Computed values

Measurements on HfO2 (monoclinic, P21/c) at ambient pressure find a band gap of 5.8 eV. With PBEsol, we obtain for tetragonal HfO<sub>2</sub> [P4<sub>2</sub>/nmc] (under an applied pressure of 2 GPa) a calculated band gap of 4.6 eV. With PBEsol, we obtain for tetragonal NbSi<sub>4</sub>C<sub>5</sub> [I-4m2] a volume of 11 Å³/atom. With LDA, we obtain for Mo2SSe2Te [P3m1] (-1.6% biaxial strain in the (0001) plane) an energy relative to the unstrained cell of 8.080 meV/atom and a mean in-plane stress, positive in tension of -3.956 GPa. Experimentally, LiF (Fm-3m) has a bulk modulus of 67.1 GPa. With PBE, we obtain for wurtzite LiF [P63mc] a bulk modulus of 52 GPa. With SevenNet-0 (machine-learned potential), we obtain for tetragonal Sr<sub>2</sub>ZrSnO<sub>6</sub> [I4/m] (remark: without LO-TO splitting) a highest zone-center phonon of 746 cm-1. Calculations on tetragonal NaLaRu<sub>2</sub>O<sub>6</sub> [P4/mmm] with PBEsol yield a volume of 12 Å³/atom. As measured, CsI (cubic, Pm-3m) has a bulk modulus of 13 GPa (polycrystal, 293 K). Calculations on cubic CsI [Fm-3m] with PET-OMAD-S+D3(BJ) (machine-learned potential) yield a bulk modulus of 12 GPa. Calculations on orthorhombic AuCu<sub>2</sub>Sn [Pmmn] (+1.12% [001]/[010] shear strain) with PET-OMAD-S (machine-learned potential) yield an energy relative to the unstrained cell of 0.217 meV/atom and a shear stress of 0.382 GPa.